DFT-LDA predicts that TiMoSe2Te2 [Pm] (external pressure of 0.5 GPa) has a volume per atom of 22 A^3/atom. AM05 predicts that AlSc3O6 [R3] ([0001] axis strained uniaxially by -3%) has a hole effective mass m_h* harmonically averaged over directions of 1.171 m_0.